r2SCAN+rVV10 run on Hg1 I6 La2 in P-31m finished: mean Bader effective charge Q_B of La = 1.88 e, mean Bader effective charge Q_B of Hg = -0.02 e, mean Bader effective charge Q_B of I = -0.62 e
r2SCAN+rVV10 run on LaZrTe3 in C2/m finished: mean Bader effective charge Q_B of La = 1.64 e, mean Bader effective charge Q_B of Zr = 1.60 e, mean Bader effective charge Q_B of Te = -1.08 e
DFT (r2SCAN) run on YTiGe3 in P63/mmc finished: germanium 4p occupation number per atom = 2.9, germanium 4p band centre (filled states only, Fermi level at zero) = -3.42 eV
r2SCAN+rVV10 run on C12H18N2O3S in P-1 finished: B_0 = 10 GPa
DFT (r2SCAN) run on Y2CoPt in Amm2 finished: calculated band gap in the presence of spin-orbit coupling = 0.00 eV
DFT (r2SCAN) run on Fe7 Mn2 Y3 in R-3m finished: electric field gradient (EFG) V_zz at manganese nuclei = -2.55 ×10²¹ V/m², η_Q(Mn) = 0.00, absolute value of eQV_zz/h at the manganese nucleus = 20.3 MHz, max. NQR freq. (Mn) = 6.10 MHz
DFT (r2SCAN) run on Bi1 Pd1 in P21/c finished: C11 = 140 GPa, C12 = 85.4 GPa, C13 = 77.3 GPa, C22 = 133 GPa, C23 = 74.8 GPa, C33 = 138 GPa
DFT (r2SCAN) run on As1 Mn1 S1 in Pmn21 finished: B_0 = 64 GPa
DFT (r2SCAN) run on H2 Np1 in Fm-3m finished: mean Bader basin volume V_Bader of Np = 22.7 Å3, mean Bader basin volume V_Bader of H = 7.7 Å3
r2SCAN+rVV10 run on Cl1 F2 K3 in Immm finished: mean Bader effective charge Q_B of K = 0.86 e, mean Bader effective charge Q_B of Cl = -0.85 e, mean Bader effective charge Q_B of F = -0.87 e
DFT (r2SCAN) run on Co1 S4 Ti2 in Fd-3m finished: L* = 60, CIELAB red-green coordinate a* = 0.00, CIE b* = -4, colour coordinate C* (CIELAB) = 4
r2SCAN+rVV10 run on Cl6 Ge1 Tl1 Tm1 in P312 finished: volume = 30.0 Å³ per atom